DFT results

* hexagonal Sc4ZnC2Pb in P-6m2, #187: DFT-r2SCAN bulk modulus 87 GPa
* rhombohedral SrCrF6 in R-3m, #166: vdW-DF2 density of states within about 0.2 eV of the Fermi level 0.722 states/eV per atom, spin polarisation near the Fermi level 100 %, largest spin moment on one atom 1.919 μB
* rhombohedral In2CO in R-3m, #166, -0.8% biaxial strain in the (0001) plane: DFT-r2SCAN volume 14.7 Å³ per atom
* Ag2ZnGeSe2Te2 in C2: PET-OMat-S (machine-learned potential) shear modulus (Hill average) 14.88 GPa, Young's modulus (Hill average) 40.01 GPa, Poisson's ratio (Hill average) 0.344, longitudinal speed of sound in a polycrystal 3.353 km/s, transverse speed of sound in a polycrystal 1.633 km/s, elastic Debye temperature 178.8 K